Calculated properties

Calculations on an O vacancy adjacent to the Si(001)/SiO₂ interface in model 2 (2.5 Å into the a-SiO₂ layer from interface 1, bonded to 2 Si, EF at EV(Si), reference: O₂ molecules) with HISS (remark: one site in one model; not checked against measurements) yield a defect formation energy in charge state +2 of 8.50 eV, a defect formation energy in charge state +1 of 8.21 eV and a defect formation energy in charge state 0 of 6.34 eV.